Crystal; System; Method; Remark; Highest H vibrational frequency in the harmonic approximation [cm^-1]; q_Bader(H) [e]
interstitial hydrogen in amorphous indium silicon oxide (In:Si = 14:1); defect charge state -1, H environment: 3 bonded In (1.93, 1.97, 2.16 Å), nearest O (2.30 Å); r2SCAN; "a learned potential made the glass; this method's wavenumbers just missed their lab check"; 1400; -0.49
interstitial hydrogen in amorphous indium aluminum zinc oxide (In:Al:Zn = 3:1:2); q = -1, d(H–Zn) = 1.70 Å, d(H–In) = 1.86, 2.45 Å, nearest H···O = 2.63 Å; r2SCAN; "a learned potential made the glass; this method's wavenumbers just missed their lab check"; 1482; -0.45
interstitial hydrogen in amorphous tin zinc oxide (Sn:Zn = 1:1); Zn–H–Sn bridge in charge state -1, Zn–H 1.72 Å, H–Sn 1.92 Å, min. H···O separation 2.46 Å; r2SCAN; "a learned potential made the glass; this method's wavenumbers just missed their lab check"; 1511; -0.46
interstitial hydrogen in amorphous indium hafnium oxide (In:Hf = 5:1); charge state -1, H bonded to two In atoms (1.85 and 1.90 Å), closest O 2.47 Å away from H; r2SCAN; "a learned potential made the glass; this method's wavenumbers just missed their lab check"; 1630; -0.46
O vacancy occupied by a single H atom in amorphous Ga-Sn-Zn-O (Ga:Sn:Zn = 1:2:4); Sn–H–Zn bridge in charge state +1, Sn–H 1.81 Å, H–Zn 1.86 Å, min. H···O separation 2.57 Å; r2SCAN; "a learned potential made the glass; this method's wavenumbers just missed their lab check"; 1555; -0.45
O vacancy occupied by a single H atom in amorphous In-Sn-Zn-O (In:Sn:Zn = 4:1:1); charge +1, with H bonded to In at 1.83 Å, Zn at 2.19 Å, In at 2.21 Å, and 2.49 Å from the nearest O; r2SCAN; "a learned potential made the glass; this method's wavenumbers just missed their lab check"; 1440; -0.44
interstitial hydrogen in amorphous indium gallium tin oxide (In:Ga:Sn = 4:1:1); Sn–H–In bridge in charge state -1, Sn–H 1.80 Å, H–In 1.97 Å, min. H···O separation 2.36 Å; r2SCAN; "a learned potential made the glass; this method's wavenumbers just missed their lab check"; 1606; -0.41
O vacancy occupied by a single H atom in amorphous In-Ga-Mg-O (In:Ga:Mg = 1:1:1); In–H–Mg bridge in charge state -1, In–H 1.85 Å, H–Mg 2.00 Å, min. H···O separation 2.44 Å; r2SCAN; "a learned potential made the glass; this method's wavenumbers just missed their lab check"; 1392; -0.54